Relaxed structures from a DFT study of these cases:
- a 2-atom Ta cluster on Pt(111)
- a single Ta adatom on Pt(111)
- a 3-atom Ta cluster on Pt(111)
- a 4-atom Ta cluster on Pt(111)
- a 5-atom Ta cluster on Pt(111)
- a 6-atom Ta cluster on Pt(111)

They can include metastable forms and reference structures, such as a clean host or a free molecule. Learned potentials proposed many of the starting structures, and made any amorphous part.

A slab (Pt64Ta), relaxed in r2SCAN+rVV10 with the first 32 atoms held:
65
Lattice="11.1036 0 0 5.5518 9.616 0 0 0 25.3" pbc="T T F"
Pt 1.388 0.801 2
Pt 4.164 0.801 2
Pt 6.94 0.801 2
Pt 9.716 0.801 2
Pt 2.776 3.205 2
Pt 5.552 3.205 2
Pt 8.328 3.205 2
Pt 11.104 3.205 2
Pt 4.164 5.609 2
Pt 6.94 5.609 2
Pt 9.716 5.609 2
Pt 12.492 5.609 2
Pt 5.552 8.013 2
Pt 8.328 8.013 2
Pt 11.104 8.013 2
Pt 13.879 8.013 2
Pt 2.776 1.603 4.266
Pt 5.552 1.603 4.266
Pt 8.328 1.603 4.266
Pt 11.104 1.603 4.266
Pt 4.164 4.007 4.266
Pt 6.94 4.007 4.266
Pt 9.716 4.007 4.266
Pt 12.492 4.007 4.266
Pt 5.552 6.411 4.266
Pt 8.328 6.411 4.266
Pt 11.104 6.411 4.266
Pt 13.879 6.411 4.266
Pt 6.94 8.815 4.266
Pt 9.716 8.815 4.266
Pt 12.492 8.815 4.266
Pt 15.267 8.815 4.266
Pt 8.327 0 6.51
Pt 4.167 2.403 6.492
Pt 6.947 2.412 6.51
Pt 9.707 2.411 6.509
Pt 12.489 2.403 6.491
Pt 5.567 4.818 6.521
Pt 11.087 4.817 6.521
Pt 13.88 4.813 6.492
Pt 4.173 7.215 6.51
Pt 12.48 7.215 6.51
Pt 5.553 9.606 6.509
Pt 8.327 9.598 6.521
Pt 11.1 9.605 6.51
Pt 8.326 4.831 6.579
Pt 6.958 7.201 6.579
Pt 9.694 7.2 6.579
Pt 1.367 0.846 8.791
Pt 4.176 0.847 8.793
Pt 6.939 0.797 8.793
Pt 9.705 0.796 8.791
Pt 2.774 3.205 8.794
Pt 5.518 3.168 8.794
Pt 8.324 3.184 8.806
Pt 11.13 3.167 8.791
Pt 4.114 5.601 8.794
Pt 12.536 5.6 8.793
Pt 5.53 8.022 8.806
Pt 11.115 8.021 8.807
Pt 13.874 8.017 8.793
Pt 6.767 5.51 8.929
Pt 9.884 5.509 8.929
Pt 8.323 8.212 8.929
Ta 8.326 6.41 10.448

A slab (Pt64Ta), relaxed in r2SCAN+rVV10 with the first 32 atoms held:
65
Lattice="11.1036 0 0 5.5518 9.616 0 0 0 25.3" pbc="T T F"
Pt 1.388 0.801 2
Pt 4.164 0.801 2
Pt 6.94 0.801 2
Pt 9.716 0.801 2
Pt 2.776 3.205 2
Pt 5.552 3.205 2
Pt 8.328 3.205 2
Pt 11.104 3.205 2
Pt 4.164 5.609 2
Pt 6.94 5.609 2
Pt 9.716 5.609 2
Pt 12.492 5.609 2
Pt 5.552 8.013 2
Pt 8.328 8.013 2
Pt 11.104 8.013 2
Pt 13.879 8.013 2
Pt 2.776 1.603 4.266
Pt 5.552 1.603 4.266
Pt 8.328 1.603 4.266
Pt 11.104 1.603 4.266
Pt 4.164 4.007 4.266
Pt 6.94 4.007 4.266
Pt 9.716 4.007 4.266
Pt 12.492 4.007 4.266
Pt 5.552 6.411 4.266
Pt 8.328 6.411 4.266
Pt 11.104 6.411 4.266
Pt 13.879 6.411 4.266
Pt 6.94 8.815 4.266
Pt 9.716 8.815 4.266
Pt 12.492 8.815 4.266
Pt 15.267 8.815 4.266
Pt 8.326 -0.001 6.511
Pt 1.386 2.397 6.504
Pt 4.16 2.404 6.501
Pt 6.938 2.404 6.511
Pt 9.716 2.405 6.501
Pt 2.779 4.811 6.504
Pt 5.556 4.813 6.529
Pt 8.317 4.813 6.53
Pt 11.096 4.811 6.504
Pt 4.17 7.215 6.529
Pt 9.703 7.214 6.53
Pt 12.488 7.21 6.501
Pt 5.55 9.605 6.53
Pt 8.322 9.606 6.53
Pt 11.099 9.614 6.511
Pt 6.935 7.21 6.606
Pt 1.379 0.828 8.812
Pt 4.175 0.84 8.806
Pt 6.928 0.796 8.797
Pt 9.683 0.84 8.806
Pt 2.761 3.205 8.796
Pt 5.516 3.162 8.805
Pt 8.344 3.16 8.806
Pt 11.099 3.204 8.796
Pt 4.13 5.591 8.812
Pt 9.733 5.59 8.812
Pt 12.483 5.599 8.796
Pt 11.141 8.007 8.806
Pt 13.823 8.006 8.805
Pt 6.931 5.421 8.892
Pt 5.383 8.102 8.892
Pt 8.477 8.101 8.887
Ta 6.932 7.209 10.426

A slab (Pt64Ta), relaxed in RPBE with the first 32 atoms held:
65
Lattice="11.2939 0 0 5.6469 9.7808 0 0 0 25.7336" pbc="T T F"
Pt 1.412 0.815 2.034
Pt 4.235 0.815 2.034
Pt 7.059 0.815 2.034
Pt 9.883 0.815 2.034
Pt 2.824 3.26 2.034
Pt 5.647 3.26 2.034
Pt 8.471 3.26 2.034
Pt 11.294 3.26 2.034
Pt 4.235 5.705 2.034
Pt 7.059 5.705 2.034
Pt 9.883 5.705 2.034
Pt 12.706 5.705 2.034
Pt 5.647 8.15 2.034
Pt 8.471 8.15 2.034
Pt 11.294 8.15 2.034
Pt 14.117 8.15 2.034
Pt 2.824 1.631 4.339
Pt 5.647 1.631 4.339
Pt 8.471 1.631 4.339
Pt 11.294 1.631 4.339
Pt 4.235 4.076 4.339
Pt 7.059 4.076 4.339
Pt 9.883 4.076 4.339
Pt 12.706 4.076 4.339
Pt 5.647 6.521 4.339
Pt 8.471 6.521 4.339
Pt 11.294 6.521 4.339
Pt 14.117 6.521 4.339
Pt 7.059 8.966 4.339
Pt 9.883 8.966 4.339
Pt 12.706 8.966 4.339
Pt 15.529 8.966 4.339
Pt 8.47 0 6.616
Pt 4.238 2.444 6.598
Pt 12.702 2.444 6.597
Pt 7.065 2.454 6.616
Pt 9.874 2.454 6.616
Pt 5.664 4.901 6.63
Pt 11.276 4.901 6.629
Pt 14.117 4.894 6.598
Pt 4.246 7.338 6.616
Pt 12.693 7.338 6.617
Pt 5.65 9.77 6.616
Pt 8.47 9.761 6.629
Pt 11.289 9.77 6.616
Pt 8.47 4.915 6.686
Pt 7.079 7.324 6.686
Pt 9.86 7.324 6.686
Pt 7.061 0.813 8.933
Pt 9.877 0.813 8.933
Pt 1.394 0.862 8.935
Pt 4.251 0.862 8.935
Pt 5.613 3.223 8.935
Pt 8.469 3.238 8.949
Pt 11.325 3.223 8.935
Pt 2.822 3.26 8.933
Pt 4.185 5.697 8.935
Pt 12.753 5.697 8.935
Pt 5.627 8.162 8.949
Pt 11.311 8.162 8.949
Pt 14.116 8.155 8.933
Pt 6.878 5.602 9.088
Pt 10.06 5.602 9.087
Pt 8.469 8.358 9.087
Ta 8.47 6.521 10.607

A slab (Pt64Ta), relaxed in PBEsol with the first 32 atoms held:
65
Lattice="11.0829 0 0 5.5415 9.5981 0 0 0 25.2529" pbc="T T F"
Pt 1.386 0.799 1.996
Pt 4.156 0.799 1.996
Pt 6.927 0.799 1.996
Pt 9.698 0.799 1.996
Pt 2.771 3.199 1.996
Pt 5.542 3.199 1.996
Pt 8.312 3.199 1.996
Pt 11.083 3.199 1.996
Pt 4.156 5.599 1.996
Pt 6.927 5.599 1.996
Pt 9.698 5.599 1.996
Pt 12.469 5.599 1.996
Pt 5.542 7.998 1.996
Pt 8.312 7.998 1.996
Pt 11.083 7.998 1.996
Pt 13.853 7.998 1.996
Pt 2.771 1.6 4.258
Pt 5.542 1.6 4.258
Pt 8.312 1.6 4.258
Pt 11.083 1.6 4.258
Pt 4.156 4 4.258
Pt 6.927 4 4.258
Pt 9.698 4 4.258
Pt 12.469 4 4.258
Pt 5.542 6.399 4.258
Pt 8.312 6.399 4.258
Pt 11.083 6.399 4.258
Pt 13.853 6.399 4.258
Pt 6.927 8.799 4.258
Pt 9.698 8.799 4.258
Pt 12.469 8.799 4.258
Pt 15.239 8.799 4.258
Pt 8.312 0 6.495
Pt 4.158 2.399 6.478
Pt 6.933 2.407 6.496
Pt 9.691 2.407 6.496
Pt 12.466 2.399 6.478
Pt 5.554 4.807 6.505
Pt 11.07 4.807 6.504
Pt 13.853 4.802 6.478
Pt 4.165 7.201 6.496
Pt 12.459 7.201 6.496
Pt 5.544 9.59 6.496
Pt 8.312 9.584 6.504
Pt 11.08 9.59 6.496
Pt 8.312 4.82 6.558
Pt 6.944 7.189 6.558
Pt 9.679 7.189 6.558
Pt 1.369 0.842 8.767
Pt 4.171 0.842 8.766
Pt 6.93 0.798 8.766
Pt 9.693 0.798 8.766
Pt 2.77 3.2 8.765
Pt 5.512 3.166 8.766
Pt 8.312 3.178 8.781
Pt 11.111 3.166 8.767
Pt 4.111 5.592 8.766
Pt 12.511 5.592 8.767
Pt 5.522 8.01 8.781
Pt 11.101 8.01 8.782
Pt 13.853 8.004 8.766
Pt 6.764 5.506 8.895
Pt 9.859 5.506 8.893
Pt 8.311 8.185 8.893
Ta 8.312 6.399 10.436

A slab (Pt64Ta2, net moment 0.1 μB), relaxed in r2SCAN+rVV10 with the first 32 atoms held:
66
Lattice="11.1036 0 0 5.5518 9.616 0 0 0 25.3" pbc="T T F"
Pt 1.388 0.801 2
Pt 4.164 0.801 2
Pt 6.94 0.801 2
Pt 9.716 0.801 2
Pt 2.776 3.205 2
Pt 5.552 3.205 2
Pt 8.328 3.205 2
Pt 11.104 3.205 2
Pt 4.164 5.609 2
Pt 6.94 5.609 2
Pt 9.716 5.609 2
Pt 12.492 5.609 2
Pt 5.552 8.013 2
Pt 8.328 8.013 2
Pt 11.104 8.013 2
Pt 13.879 8.013 2
Pt 2.776 1.603 4.266
Pt 5.552 1.603 4.266
Pt 8.328 1.603 4.266
Pt 11.104 1.603 4.266
Pt 4.164 4.007 4.266
Pt 6.94 4.007 4.266
Pt 9.716 4.007 4.266
Pt 12.492 4.007 4.266
Pt 5.552 6.411 4.266
Pt 8.328 6.411 4.266
Pt 11.104 6.411 4.266
Pt 13.879 6.411 4.266
Pt 6.94 8.815 4.266
Pt 9.716 8.815 4.266
Pt 12.492 8.815 4.266
Pt 15.267 8.815 4.266
Pt 0.009 0.016 6.527
Pt 8.318 0.016 6.527
Pt 1.392 2.409 6.527
Pt 6.936 2.409 6.527
Pt 9.716 2.418 6.517
Pt 2.787 4.822 6.496
Pt 5.542 4.821 6.496
Pt 8.319 4.822 6.5
Pt 11.113 4.822 6.5
Pt 6.935 7.234 6.522
Pt 9.716 7.225 6.521
Pt 12.496 7.234 6.522
Pt 15.268 7.249 6.528
Pt 2.78 0.007 6.599
Pt 5.548 0.007 6.6
Pt 4.164 2.386 6.562
Pt 9.715 0.845 8.819
Pt 2.774 3.316 8.82
Pt 5.554 3.315 8.82
Pt 8.34 3.281 8.817
Pt 11.091 3.282 8.817
Pt 9.716 5.541 8.817
Pt 6.9 5.6 8.805
Pt 12.532 5.601 8.805
Pt 4.165 5.683 8.812
Pt 1.252 0.964 8.871
Pt 7.075 0.963 8.873
Pt 8.331 7.824 8.855
Pt 11.102 7.825 8.857
Pt 5.553 8.06 8.869
Pt 13.881 8.06 8.866
Pt 4.161 0.981 8.963
Ta 8.115 9.466 10.501
Ta 11.309 9.47 10.503

A slab (Pt64Ta2, net moment 0.4 μB), relaxed in RPBE with the first 32 atoms held:
66
Lattice="11.2939 0 0 5.6469 9.7808 0 0 0 25.7336" pbc="T T F"
Pt 1.412 0.815 2.034
Pt 4.235 0.815 2.034
Pt 7.059 0.815 2.034
Pt 9.883 0.815 2.034
Pt 2.824 3.26 2.034
Pt 5.647 3.26 2.034
Pt 8.471 3.26 2.034
Pt 11.294 3.26 2.034
Pt 4.235 5.705 2.034
Pt 7.059 5.705 2.034
Pt 9.883 5.705 2.034
Pt 12.706 5.705 2.034
Pt 5.647 8.15 2.034
Pt 8.471 8.15 2.034
Pt 11.294 8.15 2.034
Pt 14.117 8.15 2.034
Pt 2.824 1.631 4.339
Pt 5.647 1.631 4.339
Pt 8.471 1.631 4.339
Pt 11.294 1.631 4.339
Pt 4.235 4.076 4.339
Pt 7.059 4.076 4.339
Pt 9.883 4.076 4.339
Pt 12.706 4.076 4.339
Pt 5.647 6.521 4.339
Pt 8.471 6.521 4.339
Pt 11.294 6.521 4.339
Pt 14.117 6.521 4.339
Pt 7.059 8.966 4.339
Pt 9.883 8.966 4.339
Pt 12.706 8.966 4.339
Pt 15.529 8.966 4.339
Pt 0.011 0.015 6.634
Pt 8.46 0.015 6.635
Pt 1.416 2.448 6.636
Pt 7.055 2.447 6.636
Pt 9.882 2.457 6.623
Pt 2.833 4.905 6.602
Pt 5.638 4.904 6.602
Pt 8.462 4.906 6.605
Pt 11.303 4.907 6.605
Pt 7.056 7.36 6.63
Pt 9.883 7.353 6.632
Pt 12.709 7.36 6.63
Pt 15.53 7.373 6.633
Pt 2.829 0.008 6.707
Pt 5.642 0.008 6.708
Pt 4.235 2.428 6.668
Pt 7.02 5.694 8.948
Pt 12.746 5.695 8.948
Pt 9.882 0.857 8.964
Pt 1.268 0.981 9.032
Pt 7.2 0.979 9.034
Pt 8.484 3.335 8.956
Pt 11.28 3.336 8.956
Pt 2.818 3.376 8.959
Pt 5.653 3.375 8.959
Pt 9.883 5.63 8.958
Pt 4.236 5.779 8.951
Pt 8.475 7.949 9.015
Pt 11.292 7.95 9.016
Pt 5.646 8.194 9.008
Pt 14.121 8.193 9.006
Pt 4.233 1.012 9.116
Ta 8.27 9.632 10.66
Ta 11.486 9.635 10.662

A slab (Pt64Ta2), relaxed in PBEsol with the first 32 atoms held:
66
Lattice="11.0829 0 0 5.5415 9.5981 0 0 0 25.2529" pbc="T T F"
Pt 1.386 0.799 1.996
Pt 4.156 0.799 1.996
Pt 6.927 0.799 1.996
Pt 9.698 0.799 1.996
Pt 2.771 3.199 1.996
Pt 5.542 3.199 1.996
Pt 8.312 3.199 1.996
Pt 11.083 3.199 1.996
Pt 4.156 5.599 1.996
Pt 6.927 5.599 1.996
Pt 9.698 5.599 1.996
Pt 12.469 5.599 1.996
Pt 5.542 7.998 1.996
Pt 8.312 7.998 1.996
Pt 11.083 7.998 1.996
Pt 13.853 7.998 1.996
Pt 2.771 1.6 4.258
Pt 5.542 1.6 4.258
Pt 8.312 1.6 4.258
Pt 11.083 1.6 4.258
Pt 4.156 4 4.258
Pt 6.927 4 4.258
Pt 9.698 4 4.258
Pt 12.469 4 4.258
Pt 5.542 6.399 4.258
Pt 8.312 6.399 4.258
Pt 11.083 6.399 4.258
Pt 13.853 6.399 4.258
Pt 6.927 8.799 4.258
Pt 9.698 8.799 4.258
Pt 12.469 8.799 4.258
Pt 15.239 8.799 4.258
Pt 0.009 0.012 6.511
Pt 8.303 0.012 6.511
Pt 1.387 2.401 6.514
Pt 4.156 2.389 6.531
Pt 6.925 2.401 6.514
Pt 9.698 2.408 6.504
Pt 2.778 4.811 6.483
Pt 5.535 4.811 6.483
Pt 8.305 4.808 6.487
Pt 11.091 4.808 6.486
Pt 6.928 7.215 6.509
Pt 9.698 7.208 6.512
Pt 12.467 7.215 6.509
Pt 15.239 7.226 6.505
Pt 2.774 0.004 6.574
Pt 5.539 0.003 6.574
Pt 9.697 0.829 8.793
Pt 2.763 3.295 8.792
Pt 5.55 3.296 8.792
Pt 8.325 3.256 8.788
Pt 11.07 3.256 8.789
Pt 9.698 5.526 8.786
Pt 6.896 5.583 8.78
Pt 12.5 5.583 8.779
Pt 4.156 5.651 8.78
Pt 8.315 7.819 8.848
Pt 11.081 7.818 8.849
Pt 5.538 8.025 8.815
Pt 13.858 8.024 8.815
Pt 1.263 0.936 8.856
Pt 7.049 0.935 8.856
Pt 4.157 0.978 8.889
Ta 8.159 9.465 10.506
Ta 11.236 9.464 10.508

A slab (Pt64Ta3, net moment 0.2 μB), relaxed in r2SCAN+rVV10 with the first 32 atoms held:
67
Lattice="11.1036 0 0 5.5518 9.616 0 0 0 25.3" pbc="T T F"
Pt 1.388 0.801 2
Pt 4.164 0.801 2
Pt 6.94 0.801 2
Pt 9.716 0.801 2
Pt 2.776 3.205 2
Pt 5.552 3.205 2
Pt 8.328 3.205 2
Pt 11.104 3.205 2
Pt 4.164 5.609 2
Pt 6.94 5.609 2
Pt 9.716 5.609 2
Pt 12.492 5.609 2
Pt 5.552 8.013 2
Pt 8.328 8.013 2
Pt 11.104 8.013 2
Pt 13.879 8.013 2
Pt 2.776 1.603 4.266
Pt 5.552 1.603 4.266
Pt 8.328 1.603 4.266
Pt 11.104 1.603 4.266
Pt 4.164 4.007 4.266
Pt 6.94 4.007 4.266
Pt 9.716 4.007 4.266
Pt 12.492 4.007 4.266
Pt 5.552 6.411 4.266
Pt 8.328 6.411 4.266
Pt 11.104 6.411 4.266
Pt 13.879 6.411 4.266
Pt 6.94 8.815 4.266
Pt 9.716 8.815 4.266
Pt 12.492 8.815 4.266
Pt 15.267 8.815 4.266
Pt 0.007 0.004 6.535
Pt 5.547 0.005 6.535
Pt 8.329 0.004 6.502
Pt 4.167 2.407 6.544
Pt 6.936 2.41 6.531
Pt 9.721 2.41 6.531
Pt 12.49 2.407 6.544
Pt 2.777 4.802 6.535
Pt 5.555 4.803 6.531
Pt 8.329 4.809 6.526
Pt 11.103 4.803 6.531
Pt 4.167 7.212 6.502
Pt 6.947 7.214 6.531
Pt 9.71 7.215 6.531
Pt 12.49 7.212 6.502
Pt 8.329 9.614 6.544
Pt 1.266 0.732 8.831
Pt 4.289 0.732 8.831
Pt 6.996 0.795 8.83
Pt 9.662 0.795 8.83
Pt 8.329 3.212 8.842
Pt 2.778 3.35 8.831
Pt 6.946 5.609 8.842
Pt 9.713 5.609 8.842
Pt 4.186 5.663 8.83
Pt 12.472 5.663 8.83
Pt 5.519 7.971 8.83
Pt 11.139 7.971 8.83
Pt 13.881 8.015 8.812
Pt 5.645 3.26 8.901
Pt 11.014 3.26 8.901
Pt 8.329 7.909 8.901
Ta 2.777 0.031 10.743
Ta 1.415 2.391 10.743
Ta 4.14 2.391 10.743

A slab (Pt64Ta3), relaxed in r2SCAN+rVV10 with the first 32 atoms held:
67
Lattice="11.1036 0 0 5.5518 9.616 0 0 0 25.3" pbc="T T F"
Pt 1.388 0.801 2
Pt 4.164 0.801 2
Pt 6.94 0.801 2
Pt 9.716 0.801 2
Pt 2.776 3.205 2
Pt 5.552 3.205 2
Pt 8.328 3.205 2
Pt 11.104 3.205 2
Pt 4.164 5.609 2
Pt 6.94 5.609 2
Pt 9.716 5.609 2
Pt 12.492 5.609 2
Pt 5.552 8.013 2
Pt 8.328 8.013 2
Pt 11.104 8.013 2
Pt 13.879 8.013 2
Pt 2.776 1.603 4.266
Pt 5.552 1.603 4.266
Pt 8.328 1.603 4.266
Pt 11.104 1.603 4.266
Pt 4.164 4.007 4.266
Pt 6.94 4.007 4.266
Pt 9.716 4.007 4.266
Pt 12.492 4.007 4.266
Pt 5.552 6.411 4.266
Pt 8.328 6.411 4.266
Pt 11.104 6.411 4.266
Pt 13.879 6.411 4.266
Pt 6.94 8.815 4.266
Pt 9.716 8.815 4.266
Pt 12.492 8.815 4.266
Pt 15.267 8.815 4.266
Pt 0.028 0.009 6.483
Pt 2.805 0.026 6.513
Pt 8.348 0.012 6.508
Pt 1.441 2.435 6.511
Pt 6.936 2.425 6.538
Pt 9.738 2.424 6.483
Pt 8.357 4.835 6.494
Pt 11.14 4.821 6.513
Pt 4.18 7.199 6.537
Pt 6.978 7.224 6.494
Pt 9.766 7.241 6.546
Pt 4.216 2.413 6.56
Pt 2.809 4.849 6.56
Pt 5.557 4.811 6.586
Pt 12.498 7.243 6.656
Pt 11.133 9.606 6.656
Pt 1.402 0.824 8.781
Pt 9.824 0.864 8.766
Pt 2.843 3.244 8.803
Pt 11.13 3.207 8.781
Pt 8.422 3.285 8.764
Pt 7.041 5.668 8.8
Pt 9.759 5.675 8.84
Pt 8.406 8.019 8.84
Ta 11.076 7.997 8.826
Pt 5.668 8.055 8.764
Pt 4.039 0.757 8.884
Pt 7.121 0.9 8.851
Pt 12.391 5.524 8.884
Pt 14.055 8.121 8.851
Pt 5.661 3.338 9.057
Pt 4.334 5.637 9.057
Ta 5.52 1.424 10.59
Ta 13.709 6.473 10.59
Pt 12.38 8.75 10.914

A slab (Pt64Ta3, net moment 1.1 μB), relaxed in RPBE with the first 32 atoms held:
67
Lattice="11.2939 0 0 5.6469 9.7808 0 0 0 25.7336" pbc="T T F"
Pt 1.412 0.815 2.034
Pt 4.235 0.815 2.034
Pt 7.059 0.815 2.034
Pt 9.883 0.815 2.034
Pt 2.824 3.26 2.034
Pt 5.647 3.26 2.034
Pt 8.471 3.26 2.034
Pt 11.294 3.26 2.034
Pt 4.235 5.705 2.034
Pt 7.059 5.705 2.034
Pt 9.883 5.705 2.034
Pt 12.706 5.705 2.034
Pt 5.647 8.15 2.034
Pt 8.471 8.15 2.034
Pt 11.294 8.15 2.034
Pt 14.117 8.15 2.034
Pt 2.824 1.631 4.339
Pt 5.647 1.631 4.339
Pt 8.471 1.631 4.339
Pt 11.294 1.631 4.339
Pt 4.235 4.076 4.339
Pt 7.059 4.076 4.339
Pt 9.883 4.076 4.339
Pt 12.706 4.076 4.339
Pt 5.647 6.521 4.339
Pt 8.471 6.521 4.339
Pt 11.294 6.521 4.339
Pt 14.117 6.521 4.339
Pt 7.059 8.966 4.339
Pt 9.883 8.966 4.339
Pt 12.706 8.966 4.339
Pt 15.529 8.966 4.339
Pt 0.009 0.006 6.643
Pt 5.638 0.006 6.643
Pt 8.471 0.004 6.605
Pt 7.052 2.451 6.639
Pt 9.889 2.451 6.639
Pt 2.824 4.881 6.643
Pt 5.649 4.883 6.639
Pt 8.471 4.891 6.632
Pt 11.293 4.883 6.639
Pt 4.238 7.335 6.604
Pt 7.067 7.34 6.639
Pt 9.875 7.34 6.639
Pt 12.704 7.335 6.605
Pt 2.824 0 6.653
Pt 1.412 2.446 6.653
Pt 4.236 2.446 6.653
Pt 1.283 0.742 8.991
Pt 4.365 0.742 8.991
Pt 7.118 0.808 8.967
Pt 9.824 0.808 8.967
Pt 8.471 3.268 8.984
Pt 2.824 3.41 8.992
Pt 7.065 5.703 8.984
Pt 9.877 5.703 8.984
Pt 4.258 5.761 8.967
Pt 12.684 5.762 8.966
Pt 5.611 8.105 8.967
Pt 11.331 8.105 8.967
Pt 14.118 8.152 8.951
Pt 5.736 3.312 9.061
Pt 11.206 3.312 9.061
Pt 8.471 8.05 9.061
Ta 2.824 0.043 10.92
Ta 1.448 2.425 10.92
Ta 4.199 2.425 10.92

A slab (Pt64Ta3), relaxed in PBEsol with the first 32 atoms held:
67
Lattice="11.0829 0 0 5.5415 9.5981 0 0 0 25.2529" pbc="T T F"
Pt 1.386 0.799 1.996
Pt 4.156 0.799 1.996
Pt 6.927 0.799 1.996
Pt 9.698 0.799 1.996
Pt 2.771 3.199 1.996
Pt 5.542 3.199 1.996
Pt 8.312 3.199 1.996
Pt 11.083 3.199 1.996
Pt 4.156 5.599 1.996
Pt 6.927 5.599 1.996
Pt 9.698 5.599 1.996
Pt 12.469 5.599 1.996
Pt 5.542 7.998 1.996
Pt 8.312 7.998 1.996
Pt 11.083 7.998 1.996
Pt 13.853 7.998 1.996
Pt 2.771 1.6 4.258
Pt 5.542 1.6 4.258
Pt 8.312 1.6 4.258
Pt 11.083 1.6 4.258
Pt 4.156 4 4.258
Pt 6.927 4 4.258
Pt 9.698 4 4.258
Pt 12.469 4 4.258
Pt 5.542 6.399 4.258
Pt 8.312 6.399 4.258
Pt 11.083 6.399 4.258
Pt 13.853 6.399 4.258
Pt 6.927 8.799 4.258
Pt 9.698 8.799 4.258
Pt 12.469 8.799 4.258
Pt 15.239 8.799 4.258
Pt 0.003 0.002 6.516
Pt 5.537 0.002 6.517
Pt 8.312 0.002 6.487
Pt 4.158 2.401 6.521
Pt 6.922 2.404 6.516
Pt 9.702 2.404 6.516
Pt 12.465 2.401 6.521
Pt 2.77 4.795 6.517
Pt 5.543 4.793 6.516
Pt 8.312 4.799 6.51
Pt 11.081 4.793 6.516
Pt 4.157 7.198 6.486
Pt 6.933 7.2 6.516
Pt 9.691 7.2 6.517
Pt 12.466 7.198 6.487
Pt 8.312 9.595 6.521
Pt 1.28 0.739 8.806
Pt 4.259 0.74 8.806
Pt 6.972 0.793 8.796
Pt 9.649 0.793 8.796
Pt 8.311 3.205 8.81
Pt 2.77 3.32 8.806
Pt 4.172 5.643 8.796
Pt 6.931 5.596 8.81
Pt 9.691 5.596 8.81
Pt 12.45 5.643 8.796
Pt 5.511 7.961 8.796
Pt 11.111 7.961 8.796
Pt 13.853 7.998 8.78
Pt 5.617 3.244 8.871
Pt 11.005 3.243 8.871
Pt 8.311 7.91 8.871
Ta 4.116 2.377 10.75
Ta 2.769 0.046 10.751
Ta 1.423 2.377 10.75

A slab (Pt64Ta4, net moment 0.3 μB), relaxed in r2SCAN+rVV10 with the first 32 atoms held:
68
Lattice="11.1036 0 0 5.5518 9.616 0 0 0 25.3" pbc="T T F"
Pt 1.388 0.801 2
Pt 4.164 0.801 2
Pt 6.94 0.801 2
Pt 9.716 0.801 2
Pt 2.776 3.205 2
Pt 5.552 3.205 2
Pt 8.328 3.205 2
Pt 11.104 3.205 2
Pt 4.164 5.609 2
Pt 6.94 5.609 2
Pt 9.716 5.609 2
Pt 12.492 5.609 2
Pt 5.552 8.013 2
Pt 8.328 8.013 2
Pt 11.104 8.013 2
Pt 13.879 8.013 2
Pt 2.776 1.603 4.266
Pt 5.552 1.603 4.266
Pt 8.328 1.603 4.266
Pt 11.104 1.603 4.266
Pt 4.164 4.007 4.266
Pt 6.94 4.007 4.266
Pt 9.716 4.007 4.266
Pt 12.492 4.007 4.266
Pt 5.552 6.411 4.266
Pt 8.328 6.411 4.266
Pt 11.104 6.411 4.266
Pt 13.879 6.411 4.266
Pt 6.94 8.815 4.266
Pt 9.716 8.815 4.266
Pt 12.492 8.815 4.266
Pt 15.267 8.815 4.266
Pt 2.764 0.013 6.519
Pt 5.554 0.004 6.538
Pt 8.319 0.012 6.547
Pt 11.1 0.006 6.547
Pt 4.165 2.398 6.54
Pt 6.944 2.4 6.545
Pt 9.721 2.412 6.519
Pt 12.487 2.406 6.532
Pt 2.785 4.816 6.506
Pt 5.56 4.81 6.53
Pt 8.333 4.81 6.547
Pt 11.096 4.816 6.535
Pt 6.917 7.207 6.531
Pt 9.711 7.203 6.52
Pt 12.49 7.219 6.532
Pt 15.27 7.228 6.538
Pt 8.293 8.018 8.736
Pt 5.537 3.212 8.845
Pt 2.763 3.259 8.827
Pt 4.167 5.624 8.845
Pt 12.524 5.579 8.822
Pt 11.144 7.92 8.831
Pt 6.995 0.845 8.928
Pt 1.317 0.888 8.928
Pt 4.138 0.894 8.858
Pt 9.697 0.859 8.852
Pt 8.361 3.182 8.857
Pt 11.109 3.224 8.854
Pt 6.958 5.459 8.881
Pt 13.857 8.014 8.857
Pt 5.414 8.116 8.915
Pt 9.739 5.531 8.956
Ta 6.788 7.097 10.659
Ta 11.049 9.501 10.726
Ta 9.528 7.22 10.94
Ta 8.259 9.56 10.873

A slab (Pt64Ta4, net moment 3.6 μB), relaxed in r2SCAN+rVV10 with the first 32 atoms held:
68
Lattice="11.1036 0 0 5.5518 9.616 0 0 0 25.3" pbc="T T F"
Pt 1.388 0.801 2
Pt 4.164 0.801 2
Pt 6.94 0.801 2
Pt 9.716 0.801 2
Pt 2.776 3.205 2
Pt 5.552 3.205 2
Pt 8.328 3.205 2
Pt 11.104 3.205 2
Pt 4.164 5.609 2
Pt 6.94 5.609 2
Pt 9.716 5.609 2
Pt 12.492 5.609 2
Pt 5.552 8.013 2
Pt 8.328 8.013 2
Pt 11.104 8.013 2
Pt 13.879 8.013 2
Pt 2.776 1.603 4.266
Pt 5.552 1.603 4.266
Pt 8.328 1.603 4.266
Pt 11.104 1.603 4.266
Pt 4.164 4.007 4.266
Pt 6.94 4.007 4.266
Pt 9.716 4.007 4.266
Pt 12.492 4.007 4.266
Pt 5.552 6.411 4.266
Pt 8.328 6.411 4.266
Pt 11.104 6.411 4.266
Pt 13.879 6.411 4.266
Pt 6.94 8.815 4.266
Pt 9.716 8.815 4.266
Pt 12.492 8.815 4.266
Pt 15.267 8.815 4.266
Pt 0.003 0.004 6.519
Pt 2.776 0.001 6.511
Pt 5.553 0.001 6.511
Pt 8.326 0.004 6.519
Pt 4.164 2.405 6.511
Pt 6.953 2.412 6.548
Pt 12.479 2.413 6.548
Pt 2.775 4.806 6.519
Pt 5.553 4.806 6.519
Pt 4.164 7.213 6.519
Pt 6.944 7.213 6.519
Pt 9.716 7.198 6.548
Pt 12.489 7.213 6.519
Pt 9.716 2.406 6.557
Pt 8.329 4.808 6.557
Pt 11.103 4.808 6.557
Pt 1.424 0.762 8.844
Pt 4.165 0.802 8.823
Pt 6.905 0.762 8.844
Pt 2.829 3.197 8.844
Pt 5.5 3.197 8.844
Pt 4.165 5.611 8.832
Pt 5.552 8.014 8.832
Pt 13.881 8.014 8.832
Pt 8.311 8.065 8.844
Pt 11.122 8.065 8.844
Pt 9.716 0.66 8.852
Pt 8.211 3.139 8.881
Pt 11.221 3.139 8.881
Pt 6.817 5.681 8.852
Pt 9.716 5.745 8.881
Pt 12.615 5.681 8.852
Ta 9.717 2.299 10.723
Ta 8.236 4.862 10.723
Ta 11.196 4.862 10.723
Ta 9.716 4.008 12.683
